Calculated properties

We ran DFT (r2SCAN) on C3 Ta2 Ti1 (space group P-3m1) and found that its shear modulus is 225 GPa and its modulus of elasticity is 543 GPa. When Tl2SnSb2S6 (space group P-3) is calculated with r2SCAN+rVV10, the mean atomic volume is 26.8 A^3/atom. When ilmenite-type CaSnO3 is calculated with AFQMC on cohesion (with the RPA's size correction), the cohesive energy from auxiliary-field quantum Monte Carlo is 5.215 eV/atom and the correlation fraction of the cohesive energy (E_coh^corr/E_coh) is 39 %. We ran DFT (r2SCAN) on ZrCuIn (space group F-43m) and found that its E(ZrBeSi-type) − E(this structure) is 49 meV per atom.